Computed values

According to HSE06 with spin-orbit coupling, BaPbSn (P-3m1) has a ΔkW of the Weyl points nearest EF (HSE06) of 0.00 Å⁻¹ and a base-10 logarithm of the electron carrier concentration per cubic centimeter at 300 K, calculated with the HSE06 hybrid functional of 17.7.